Computed values

MACE-MPA-0 (machine-learned potential) run on tetragonal Pb₂ZrNbO₆ (P4mm, No. 99) finished: isotropic shear modulus μ (Hill approximation) = 35.08 GPa, VRH Young's modulus = 95.74 GPa, C11 = 197.7 GPa, C12 = 74.82 GPa, C13 = 86.61 GPa, C33 = 168.8 GPa
DFT-PBE run on tetragonal PbTiO3 (P4mm) finished: isotropic shear modulus μ (Hill approximation) = 38.31 GPa, VRH Young's modulus = 95.83 GPa, C11 = 174.9 GPa, C12 = 80.93 GPa, C13 = 47.33 GPa [observed: Young's modulus 81 GPa (298 K), C11 237 GPa (tetragonal), C12 101 GPa (single crystal, Brillouin scattering), C13 77 GPa (single crystal, Brillouin scattering)]
PET-OMat-S+D3(BJ) (machine-learned potential) run on In6S2Se3Te4 (Cm) finished: isotropic shear modulus μ (Hill approximation) = 12.97 GPa, VRH Young's modulus = 34.32 GPa
MACE-MPA-0 (machine-learned potential) run on orthorhombic ordered Ta₀.₂Nb₀.₈N (Amm2, No. 38) finished: isotropic shear modulus μ (Hill approximation) = 174.8 GPa, VRH Young's modulus = 458.6 GPa, ν_VRH = 0.312, longitudinal wave velocity of the polycrystalline aggregate = 8.212 km s⁻¹, vt (polycrystal) = 4.295 km s⁻¹, θD from the mean sound velocity = 644.9 K
DFT-PBEsol run on greenockite (cadmium sulfide) finished: isotropic shear modulus μ (Hill approximation) = 17.34 GPa, VRH Young's modulus = 47.54 GPa, ν_VRH = 0.371, longitudinal wave velocity of the polycrystalline aggregate = 4.168 km s⁻¹, vt (polycrystal) = 1.890 km s⁻¹, θD from the mean sound velocity = 217.8 K [observed: shear modulus 15 GPa (hexagonal, polycrystal, 293 K), Young's modulus 41 GPa (polycrystal, 298 K), Poisson's ratio 0.38, longitudinal speed of sound 4.5 km/s (300 K), transverse speed of sound 1.84 km/s (wurtzite), Debye temperature 215 K (from elastic constants, low-temperature limit, T = 0)]
PET-MAD-S 1.6 (machine-learned potential) run on monoclinic ZrVSiGe (Pm, No. 6) finished: isotropic shear modulus μ (Hill approximation) = 77.98 GPa, VRH Young's modulus = 197.0 GPa
SevenNet-0 (machine-learned potential) run on Mg2SnSe3 (P-3m1) finished: isotropic shear modulus μ (Hill approximation) = 26.50 GPa, VRH Young's modulus = 68.59 GPa, C11 = 83.15 GPa, C12 = 36.84 GPa, C13 = 40.03 GPa, C33 = 103.9 GPa
SevenNet-l3i5+D3(BJ) (machine-learned potential) run on InAl3O6 (R3) finished: isotropic shear modulus μ (Hill approximation) = 110.9 GPa, VRH Young's modulus = 282.8 GPa, C11 = 395.4 GPa, C12 = 162.0 GPa, C13 = 110.1 GPa, C33 = 340.3 GPa